r2SCAN meta-GGA run on calcium titanium oxide CaTiO3 (Imma) finished: hull distance = 12 meV atom⁻¹, atomization energy per atom = 6.49 eV atom⁻¹, crystallographic density Dx = 4.03 g/cc; vs lab value: CaTiO3 (perovskite, Pnma): density 4 g/cm³ (approximate)
r2SCAN meta-GGA run on LiAc2SbO6 (C2/m) finished: electron effective mass me* along the b direction = 0.49 m0, electron effective mass at 15° from the normal to the bc plane = 0.57 m0, electron mass 15° off the c-axis = 0.60 m0
r2SCAN+rVV10 run on In(SeH)Se (Cc) finished: ⟨V_Bader⟩(In) = 20.9 Å3, ⟨V_Bader⟩(H) = 7.1 Å3, ⟨V_Bader⟩(Se) = 34.7 Å3
r2SCAN+rVV10 run on Ba2RhCu (P63/mmc) finished: unscreened free-carrier plasma energy ħω_p = 2.01 eV, smallest eigenvalue of the unscreened plasma frequency tensor = 1.73 eV, lowest bulk plasmon energy = 7.51 eV, solar absorptance αs (opaque) = 53 %, luminous transmittance of a 10 nm thick film = 36 %, bandwidth of hyperbolic dispersion = 0.00 eV